Calculated properties

Calculations on orthorhombic lead(II) oxide (at 4 GPa) with LDA yield a mean electron effective mass of 0.26 electron masses. Calculations on CTe2 (carbon ditelluride) (space group P42/mnm) with r2SCAN+D3(BJ) yield a mean electron effective mass of 0.65 electron masses. With r2SCAN+D3(BJ), we obtain for BiNa2O4Sb (space group C2) a mean electron effective mass of 0.40 electron masses. Calculations on C5H10N2S2 (space group C2/c) with r2SCAN+D3(BJ) yield a mean electron effective mass of 2.86 electron masses. Calculations on C12H10Br2CdN2O4 (space group P-1) (on the lattice of C12H10Cl2CdN2O4) with LDA (remark: doubtful) yield a mean electron effective mass of 5.59 electron masses. Calculations on AsOF (space group P21) (+1% biaxial strain in the (010) plane, other dimensions held) with rev-vdW-DF2 yield a mean electron effective mass of 1.22 electron masses. With HSE06, we obtain for zinc-blende Si0.5Ge0.5 (+1% uniaxial strain along [001]) a mean electron effective mass of 0.26 electron masses. With LDA, we obtain for C10H6F6N2O2 (space group P-1) (remark: doubtful) a mean electron effective mass of 2.26 electron masses. With MVS, we obtain for Al2RuTi (space group F-43m) (+0.75% biaxial strain in the (111) plane) (remark: doubtful) a mean electron effective mass of 0.49 electron masses. Calculations on F6HgMgRb2 (space group Fm-3m) with TASK yield a mean electron effective mass of 0.88 electron masses. Calculations on Sb4TeSe3Cl4 (space group P3m1) (-2.4% biaxial strain in the (0001) plane) with rVV10 yield a mean electron effective mass of 0.21 electron masses. With PBEsol, we obtain for Ba4ClHN2 (space group R-3m) a mean electron effective mass of 0.72 electron masses. Calculations on CuK3S2 (space group I41/amd) with PBEsol yield a mean electron effective mass of 0.41 electron masses. With PBEsol, we obtain for KLaO2 (space group P63/mmc) a mean electron effective mass of 0.96 electron masses. With HSE06, we obtain for C2N4Si (space group Pn-3m) (+1% biaxial strain in the (001) plane) a mean electron effective mass of 1.18 electron masses. Calculations on C5H8Te3 (space group C2/c) with TASK yield a mean electron effective mass of 1.53 electron masses. Calculations on GeNiO3 (space group R-3) (R-3 order with 62% unlike pairs) with r2SCAN+rVV10 (remark: not the ground state) yield a mean electron effective mass of 0.30 electron masses. With HSE06, we obtain for Mg2Cd4Se5S (space group P1) (on the lattice of Mg2Hg4Se5S) a mean electron effective mass of 0.15 electron masses. Calculations on C5H4F2OS2 (space group C2/c) with rVV10 (remark: doubtful) yield a mean electron effective mass of 2.08 electron masses. With r2SCAN, we obtain for As3B5PSb (space group R3m) a mean electron effective mass of 0.31 electron masses. With r2SCAN, we obtain for CuRhSnSe4 (space group Imma) a mean electron effective mass of 0.33 electron masses. Calculations on Cs2AgCuTe2 (space group P-6m2) with PBEsol yield a mean electron effective mass of 0.08 electron masses. With r2SCAN, we obtain for SnO2 (space group P6222) a mean electron effective mass of 0.36 electron masses. In the lab, SnO2 (P42/mnm) shows an electron mass of 0.3 m_e (density-of-states). With r2SCAN, we obtain for Pb3O4 (red lead) (space group Pbam) (+1% uniaxial strain along [100]) a mean electron effective mass of 0.54 electron masses.